Computed values

clean monoclinic ZrO$_{2}$($\bar{1}$11) surface, surface Zr atom (bonded to 6 O, and to O of the adsorbate; 1.2 Å below the adsorbate-free surface's top heavy atom) beside reacted SiMe3(OH) (split into C3H9OSi (on Zr) and H (on O)), adsorbate coverage of 0.75 per nm² by HSE06 ΔSCF on r2SCAN+rVV10 geometries (remark: its lab check passed, but had no case like this; its calibration, in a metal, may not carry over; other products may be lower; less sure for a transition metal in a compound) -> Zr 3d5/2 BE (vs. E$_{vac}$ of the adsorbate-free surface, one-point calibration to experiment) 186.52 eV